[HSE06] KLiNb2O6 (space group R3) (remark: doubtful: the cell and its end members may not have kept one structure): energy of mixing ΔE_mix (reference states: LiNbO3 and KNbO3, both in space group R3c) = 49.67 meV/atom
[LDA] Ge1 Si1 (space group Fmmm), at 1 GPa: mean atomic volume = 21.9 Å^3/atom